We ran N12 on a Pt_Rh center in RhNb [P4/mmm, No. 123] (site fraction 1/16) (remark: doubtful: it includes the strain energy of another functional's geometry) and found that its energy of substitution is -0.54 eV.
When a Ti_Hf center in MnHf4 [I4/m, No. 87] (site fraction 1/20) is calculated with r2SCAN+SOC (remark: doubtful: it includes the strain energy of another functional's geometry), the energy of substitution is -0.02 eV.
When a Se_S center in AgPS [Pnma, No. 62] (site fraction 1/8) is calculated with SevenNet-0 (machine-learned potential), the energy of substitution is 0.03 eV.
We ran HSE on As substituting for N (site 8 of 8) in ScIn3Ga4N8 [Pm] (1 in 16) (remark: doubtful: it includes the strain energy of another functional's geometry) and found that its energy of substitution is 1.20 eV.
We ran LDA on a Ba_K center in ordered K0.5Na0.5LiS [P4mm, No. 99] (site fraction 1/4) (remark: doubtful: it includes the strain energy of another functional's geometry) and found that its energy of substitution is 0.49 eV.
We ran GGA-PBEsol on a Ga_Zn center in ZnCd2Mg3S6 [P3m1, No. 156] (site fraction 1/4) and found that its energy of substitution is 1.10 eV.
When Nb substituting for Hf in half-Heusler HfIrSb [F-43m] (1 in 16) is calculated with PET-OMat-S (machine-learned potential), the energy of substitution is 1.32 eV.
When an Al_Ge center (site 2 of 3) in Au3PdLa2Ge4 [P-4m2, No. 115] (site fraction 1/16) is calculated with HSE, the energy of substitution is -0.74 eV.
We ran r²SCAN on Sn substituting for In (site 2 of 2) in Y9In3N2 [P-3m1] (1 in 6) and found that its energy of substitution is -0.26 eV.
We ran N12 on a Sb_Ni center in NiC4N6 [P4_2/mnm, No. 136] (site fraction 1/4) (remark: doubtful: it includes the strain energy of another functional's geometry) and found that its energy of substitution is 0.67 eV.
When a Lu_Er center in CuErSi [P6_3/mmc, No. 194] (site fraction 1/8) is calculated with PET-OMat-S (machine-learned potential), the energy of substitution is 0.06 eV.
When a Zn_Al center (site 1 of 2) in Al3Ga2In2Sb7 [Imm2, No. 44] (site fraction 1/6) is calculated with GGA-PBEsol, the energy of substitution is 0.45 eV.
We ran SevenNet-l3i5 (machine-learned potential) on an In_Zn center (site 3 of 3) in ordered Mg0.25Zn0.75Se0.75Te0.25 [R3m, No. 160] (site fraction 1/12) and found that its energy of substitution is 0.41 eV.
When a Tl_Al center in AlInSrGe2 [P3m1, No. 156] (site fraction 1/9) is calculated with rev-vdW-DF2 (remark: doubtful: it includes the strain energy of another functional's geometry), the energy of substitution is 0.61 eV.
We ran r²SCAN on Y substituting for Sr in layered perovskite Sr2RuO4 [I4/mmm] (1 in 10) and found that its energy of substitution is -1.53 eV.
We ran GGA-PBEsol on a Re_Mn center in RuMnNbTi [P4mm, No. 99] (site fraction 1/8) and found that its energy of substitution is -0.11 eV.
When a Ga_Zn center in ZnBr2 [I-42d, No. 122] (site fraction 1/10) is calculated with PBEsol+D3(BJ) (remark: doubtful: it includes the strain energy of another functional's geometry), the energy of substitution is 1.10 eV.
When a Pb_Mg center in AgAu9Mg2 [P4/mmm, No. 123] (site fraction 1/4) is calculated with HSE, the energy of substitution is 2.18 eV.
When W substituting for Sb in Y4SbAsSe2 [P2/m] (1 in 4) is calculated with MS0 (remark: doubtful: it includes the strain energy of another functional's geometry), the energy of substitution is 5.90 eV.
When a Cr_Bi center in alpha-FeBiO3 (site fraction 1/8) is calculated with r2SCAN+rVV10, the energy of substitution is -1.18 eV.
We ran PET-MAD-S 1.6 (machine-learned potential) on a Sn_In center in BiInAg4 [F-43m, No. 216] (site fraction 1/4) and found that its energy of substitution is 0.24 eV.
We ran PET-OMat-S (machine-learned potential) on a Ga_Cd center (next to 1 Se and 3 Te) in ordered Cd0.75Zn0.25Se0.25Te0.75 [Pmm2, No. 25] (site fraction 1/12) and found that its energy of substitution is 0.59 eV.
We ran PET-OMat-S (machine-learned potential) on a Ga_Co center in L12 Co3Ta (site fraction 1/24) and found that its energy of substitution is -0.06 eV.
We ran r2SCAN+SOC on a Pt_Ag center in Ag3Pd [P6_3/mmc, No. 194] (site fraction 1/18) (remark: doubtful: it includes the strain energy of another functional's geometry) and found that its energy of substitution is 0.22 eV.
We ran r2SCAN+SOC on a Ge_Sb center (next to 6 Zr) in BiZrHfSb [P-3m1, No. 164] (site fraction 1/8) (remark: doubtful: it includes the strain energy of another functional's geometry) and found that its energy of substitution is -0.69 eV.
When a Sc_As center (6-fold site) in As2Se3 [C2/m, No. 12] (site fraction 1/12) is calculated with SCAN+rVV10 (remark: doubtful: it includes the strain energy of another functional's geometry), the energy of substitution is -4.43 eV.
We ran MACE-MPA-0 (machine-learned potential) on a Mn_Ti center in gamma-CuTi-type AgTi (site fraction 1/16) and found that its energy of substitution is 0.60 eV.
We ran PET-OMat-S (machine-learned potential) on a Zn_Pd center in Au4Pd2Ca [I4/mmm, No. 139] (site fraction 1/8) and found that its energy of substitution is -0.46 eV.
When Br substituting for N in CuBC4N4 [P-43m] (1 in 16) is calculated with r2SCAN+rVV10 (remark: doubtful: the cell isn't fully relaxed), the energy of substitution is 3.24 eV.
We ran MACE-MPA-0 (machine-learned potential) on W substituting for Ta (site 1 of 2) in Ta2MoAlN2 [P21/m] (1 in 8) and found that its energy of substitution is 1.84 eV.
When Sb substituting for Te in CuHg2GaTe4 [I-42m] (1 in 16) is calculated with optB88-vdW (remark: doubtful: it includes the strain energy of another functional's geometry), the energy of substitution is 0.66 eV.
We ran r2SCAN+SOC on a Zn_Mg center (site 1 of 2) in AgPt12Mg3 [P4/mmm, No. 123] (site fraction 1/6) and found that its energy of substitution is 1.02 eV.